Calculated properties

According to GAM, the (100) face of monoclinic H$_2$V$_2$O$_5$ (C2/m, no. 12) (17.9 Å thick) has a net moment of 0.22 μB per atom.

According to r2SCAN, the (110) surface of HfTiFeIr (F-43m) (8.8 Å film) (remark: doubtful) has a net moment of 0.15 μB per atom.

At the HSE06+D3 level, a sheet of MnS6F2 (C2/m) (2 layers) (remark: not the ground state) shows a net moment of 0.56 μB per atom.

According to HSE06, the (100) face of orthorhombic IrF$_4$ (Fdd2, no. 43) (9.4 Å thick) has a net moment of 0.40 μB per atom.

According to HISS, the (11$\bar{2}$0) face of hexagonal Gd$_2$O$_3$ (5.6 Å thick) has a net moment of 2.80 μB per atom.

At the PBEsol level, the (010) face of orthorhombic Sc$_2$CoAs (Amm2, no. 38) (10.7 Å thick) shows a net moment of 0.10 μB per atom.

At the r2SCAN level, the (0001) face of hexagonal CrRh$_3$ (P6$_3$/mmc, no. 194) (8.4 Å thick) (remark: doubtful) shows a net moment of 0.36 μB per atom.

At the r2SCAN level, the (110) surface of Ni7Cu3 (C2/m) (10.1 Å film) shows a net moment of 0.46 μB per atom.